Computed values

crystal	functional	nearest-neighbour C_ads–Ru_surf distance [Å]	maximum C-C bond length within the adsorbate [Å]
CH3C(C)CHC(C)CH2 adsorbed on the Ru(0001) surface	rev-vdW-DF2	1.97	1.51